DFT results

Mg2ZrSn (P4/mmm, no. 123) | r2SCAN+rVV10 | plasma frequency along a: 4.27 eV | plasma frequency along b: 4.27 eV | plasma frequency along c: 3.63 eV | highest plasma frequency of any direction: 4.27 eV
Nb4H3Se2S6 (P6_3/mmc, no. 194) | r2SCAN+rVV10 | plasma frequency along a: 0.89 eV | plasma frequency along b: 0.89 eV | plasma frequency along c: 0.93 eV | highest plasma frequency of any direction: 0.93 eV